First-principles data

La6In2Al (space group P-62m) by r2SCAN meta-GGA → DOS within ~0.2 eV of EF 1.234 states/eV per atom
SrPtAuSn2, (100)-oriented film, about 9 Å thick, orientation given in the ordered crystal's axes, with indium in place of the outermost tin by DFT (PBEsol) (remark: doubtful) → DOS within ~0.2 eV of EF 0.506 states/eV per atom
Ti8Ir2Ga(110) surface (space group C2/m), 8.2 Å thick film by HSE06 hybrid DFT → DOS within ~0.2 eV of EF 0.531 states/eV per atom
Ta5Mn4Fe (space group P4/mmm) by DFT (PBEsol) (remark: doubtful) → DOS within ~0.2 eV of EF 0.389 states/eV per atom
Sc2TiZn3 (space group P4/mmm), (110) surface, 4.6 Å film by HSEsol → DOS within ~0.2 eV of EF 0.642 states/eV per atom
MoRh4Pt4(100) surface (space group I4/mmm), 16.3 Å thick film by MS-B86bl → DOS within ~0.2 eV of EF 1.120 states/eV per atom
YMnAu4, (110)-oriented film, slab thickness of about 8 Å by AM05 → DOS within ~0.2 eV of EF 0.517 states/eV per atom, degree of spin polarisation around EF -20.75 %, largest local spin magnetic moment μ_spin 4.114 μB
MgScNiCu(110) surface (space group F-43m), 8.8 Å thick film by r2SCAN meta-GGA → DOS within ~0.2 eV of EF 0.646 states/eV per atom
TiMo2, (110)-oriented film, ≈11 Å thick, Ti → Al substitution at the outermost Ti sites by HSE06 hybrid DFT → DOS within ~0.2 eV of EF 0.653 states/eV per atom
Sc5Zn4Al (space group P4/mmm), (101) surface, 6.5 Å film by r²SCAN+rVV10 → DOS within ~0.2 eV of EF 0.863 states/eV per atom
TiNb2Mo(110) surface (space group Fm-3m), 4.5 Å thick film by DFT (PBEsol) → DOS within ~0.2 eV of EF 1.409 states/eV per atom
C40 TiSi2 (space group P6222), (0001) surface, 4.4 Å film by WC → DOS within ~0.2 eV of EF 0.738 states/eV per atom
Pd2Cu3Ga8(010) surface (space group Cmmm), 12.3 Å thick film by r2SCAN meta-GGA (remark: doubtful) → DOS within ~0.2 eV of EF 0.261 states/eV per atom
Zr3Se4(110) surface (space group C2/m), 10.4 Å thick film by HSE06 hybrid DFT → DOS within ~0.2 eV of EF 0.325 states/eV per atom
CsCl-type HfRu(110) surface, 18.1 Å thick film by DFT (PBEsol) → DOS within ~0.2 eV of EF 0.438 states/eV per atom
NbTi2C3 (space group P-3m1) by r²SCAN+SOC → DOS within ~0.2 eV of EF 0.261 states/eV per atom
CoPt2Ni (space group Pmm2) by r2SCAN meta-GGA → DOS within ~0.2 eV of EF 0.889 states/eV per atom, mean Fermi speed 3.567 10⁵ m/s, degree of spin polarisation around EF -68.34 %, largest local spin magnetic moment μ_spin 2.192 μB
TiW8(110) surface (space group I4/mmm), 20.1 Å thick film by r2SCAN meta-GGA → DOS within ~0.2 eV of EF 0.440 states/eV per atom
Li2CdSb, (110)-oriented film, slab thickness of about 7 Å by MS-B86bl → DOS within ~0.2 eV of EF 0.305 states/eV per atom
Zr2SeTe3 (space group Pm), sheet, 2 layers by r²SCAN+D3(BJ) → DOS within ~0.2 eV of EF 0.152 states/eV per atom
MnRu2As (space group Fm-3m) by DFT (PBEsol) → DOS within ~0.2 eV of EF 0.605 states/eV per atom, mean Fermi speed 3.153 10⁵ m/s, degree of spin polarisation around EF 91.87 %, VRH shear modulus G 101.4 GPa, E_VRH 267.4 GPa, elastic stiffness c11 363.9 GPa
Mg3ZrPt2(110) surface (space group Pmc2_1), 11.2 Å thick film by r²SCAN+SOC → DOS within ~0.2 eV of EF 0.555 states/eV per atom
MgV4AlC2(11-20) surface (space group P-6m2), 4.4 Å thick film by r²SCAN+D3(BJ) → DOS within ~0.2 eV of EF 0.623 states/eV per atom
Y2ZnIn(110) surface (space group P4/mmm), 7.6 Å thick film by DFT-LDA → DOS within ~0.2 eV of EF 0.920 states/eV per atom